Calculated properties

RhSi in Pnma, 0.2 at.% excess Rh
functional: r2SCAN + transition-state theory with r2SCAN vibrations
remark: this method missed its lab check on diffusion in compounds; a lower path may exist
Arrhenius activation energy at 300 °C of the net-transport (not tracer) diffusivity of Rh (along b): 0.83 eV
log10 of the net-transport (not tracer) diffusivity of Rh in cm²/s at 100 °C (along b): -18.4
log10 of the net-transport (not tracer) diffusivity of Rh in cm²/s at 300 °C (along b): -14.5
log10 of the net-transport (not tracer) diffusivity of Rh in cm²/s at 400 °C (along b): -13.4
prefactor of the net-transport (not tracer) diffusivity of Rh (along b): 7e-08 cm²/s
activation volume of the net-transport (not tracer) diffusivity of Rh (along b): 0.73 atomic volumes